DFT results

* Ti4Ta4CrMo (P-1): optB88-vdW calculated band gap E_g 0.00 eV
* LiZnPO4 (I-4): HSE06 calculated band gap E_g 6.19 eV
* rhombohedral Al4C3 (R-3m, No. 166), -1% biaxial strain in the (10-10) plane: optB86b-vdW calculated band gap E_g 1.26 eV [experiment: unstrained Al4C3 (R-3m): band gap 3.0 eV (approximate value)]
* tetragonal PdCo8 (I4/mmm, No. 139), +3% biaxial strain in the (001) plane, other dimensions held: HSEsol calculated band gap E_g 0.00 eV
* tetragonal AlCuN (P4/nmm, No. 129), at 12 GPa: LAK calculated band gap E_g 0.00 eV
* trigonal HfTa2W3 (P-3m1, No. 164): WC calculated band gap E_g 0.00 eV
* SrHfO3 (Cmcm), -1.5% biaxial strain in the (001) plane: r2SCAN-L calculated band gap E_g 3.35 eV [experiment: unstrained SrHfO3 (cubic perovskite, Pm-3m): band gap 6.1 eV]
* Ga7N3As4 (R3): GGA-PBEsol calculated band gap E_g 0.40 eV
* trigonal Fr6Te2SeS (P3, No. 143): r2SCAN+SOC calculated band gap E_g 1.72 eV
* rhombohedral RbRhO2 (R-3m, No. 166): GGA-PBEsol calculated band gap E_g 1.22 eV
* tetragonal ZrPt2Ag (I4/mmm, No. 139): BEEF-vdW calculated band gap E_g 0.00 eV
* orthorhombic Ti2Cr (Cmcm, No. 63), +2.4% uniaxial strain along [010]: TPSS calculated band gap E_g 0.00 eV